Calculated properties

Formula	Space group	System	experiment	Functional	Remark	Result
Al2 As3 B1	Imm2	sheared by +0.75% between the [001] and [100] axes	-	HSE06	-	computed smallest valence-to-conduction band gap at the same k-point 1.750 eV
Ca1 Cu4 In1	F4̄3m	under 6 GPa	-	WC	-	mean density of states in a window of roughly ±0.2 eV centred on EF 0.457 states/eV per atom
BaZrN2	R-3m	-	-	r2SCAN+SOC	-	cell volume per atom 15.9 Å^3/atom
O6 Ru1 Sb2 Ti1	C2/m	-	-	PBEsol	-	ΔEf -1.43 eV atom⁻¹
Al1 As1 In3 P2 Sb1	Ima2	-	-	PBEsol	-	cell volume per atom 26.9 Å^3/atom
Cs2SO3	P-3m1	-	-	HSE06	-	computed smallest valence-to-conduction band gap at the same k-point 5.785 eV
1T-palladium diselenide	-	-	-	r2SCAN+D3(BJ)	-	bulk modulus B0 63 GPa
Cu3 Pt4 W1	I4/mmm	-	-	PET-OMat-S (machine-learned potential)	-	cell volume per atom 14.3 Å^3/atom
Co8 Nb1	I4/mmm	using the NbRu₈ cell parameters	-	r²SCAN	-	magnetic moment per atom 1.59 μB per atom
Nb1 Sn2	Fddd	-	-	PET-MAD-S 1.6 (machine-learned potential)	-	ΔEf -0.11 eV atom⁻¹
Co5 Ge1 Pb1	P4/mmm	-	-	LDA	-	magnetic moment per atom 0.58 μB per atom
Cs3GeSb3	Cm	on the lattice of Cs3PbSb3	-	r²SCAN	doubtful: the gap is so narrow that the bands may be crossed or inverted	computed smallest valence-to-conduction band gap at the same k-point 0.099 eV
Al2 Cu1 Ni3	P3m1	(112̄0)-plane biaxial strain: +2.4%, cell clamped out of plane	-	HISS	-	computed energy gap 0.00 eV
Cu2Zn3Ga3	R32	-	-	LDA	-	cell volume per atom 13.6 Å^3/atom
Al1 Y1 Zn1	Imm2	using the YZnGa cell parameters	-	HSE06	-	computed energy gap 0.00 eV
WSSe	Pm	-	-	rev-vdW-DF2	doubtful	electron band mass 0.50 m0
CdGeP₂ (cadmium germanium phosphide)	P4̄m2	-	CdGeP2 (chalcopyrite, I-42d): refractive index = 3.15 (at 10600 nm)	r²SCAN	-	R at 589 nm 30.45 %; refractive index at 589 nm 3.318; k at 589 nm 0.660; refractive index at 193 nm 1.467; k at 193 nm 2.709
C2 Ge1 Mn4 Sc2 Si1	Amm2	-	-	LDA	-	mean density of states in a window of roughly ±0.2 eV centred on EF 0.554 states/eV per atom; spin polarization near EF 1.10 %; largest local magnetic moment (spin contribution) 1.642 μB
Ag3 I6 Rb1	Cmmm	-	-	r²SCAN	-	computed energy gap 0.00 eV
Al1 Co5 Ir1 Mo1	Amm2	(100) in-plane biaxial strain of -1.5%	-	MACE-MPA-0 (machine-learned potential)	-	energy difference ΔE with respect to the unstrained lattice 7.215 meV/atom; mean in-plane normal stress in the tension-positive convention -6.641 GPa
Sc5Ga3N8	Cmm2	-	-	r²SCAN	doubtful	electron band mass 0.48 m0
Cs1 K3 S2	Ibam	-	-	PBEsol	doubtful	directionally averaged hole effective mass (harmonic mean) 3.767 m0
Mg1 S1 Se1 Zn1	Pm	-	-	HSE06	-	computed energy gap 3.14 eV
Al1 Ba2 Pb1	R3m	-	-	r²SCAN	-	cell volume per atom 45.2 Å^3/atom